DFT results

r²SCAN+rVV10 run on Pd_6 on bare Si(100)-p(2×2) with tilted (buckled) dimers, lowest form found, unreacted with the surface (remark: this method missed its lab check; an atom lies within the surface; a larger cell may hold a lower, longer shape; rests on an intact structure that is metastable against reacting with the surface; this method wrongly makes the bulk metal magnetic; the flat form isn't level) finished: energy per atom relative to the bulk metal = -0.10 eV